SnCuTi<sub>2</sub> in #140 was studied in r2SCAN meta-GGA, where its density equals 6.75 g/cm^3, its ΔE vs. competing phases equals 63 meV/atom, its cohesive energy of the solid equals 4.39 eV atom⁻¹ and its density of states at the Fermi level equals 0.48 per eV per atom. AlMn<sub>3</sub>MoAs<sub>4</sub> in #8 was studied in r2SCAN+rVV10 (remark: the magnetic order is undecided), where its total magnetic moment per atom equals 1.12 Bohr magnetons per atom. Within PBEsol+DMFT at 600 K with a fixed double counting, paramagnetic, Co2ZnGe in Fm-3m (double counting: fixed, bands: pbesol, kelvin: 600) is found to have an E<sub>g</sub> (DMFT, paramagnetic) of 0.0 eV, a ratio of the DMFT effective mass to the band mass of 1.54, a DMFT Sommerfeld coefficient per mole of formula units of 9.9 mJ/(mol K²), a largest dynamically screened local magnetic moment along a single axis in the paramagnetic phase (DMFT) of 0.23 μ_B and a maximum root-mean-square z component of the instantaneous local moment in DMFT of 1.35 μ_B. TiNi<sub>2</sub>BiO<sub>6</sub> in #62 was studied in r2SCAN+U+rVV10, where its atomic volume equals 11.1 Å³/atom.